First-principles data

1. intermetallic LaMg3Co8 (space group R3m): DFT-r2SCAN resistivity times mean free path along worst axis 29.4 ×10⁻¹⁶ Ω m², spin polarisation of current 39 %
2. intermetallic NbPd6Cu5 (space group Cmmm): DFT-r2SCAN resistivity times mean free path along worst axis 24.7 ×10⁻¹⁶ Ω m²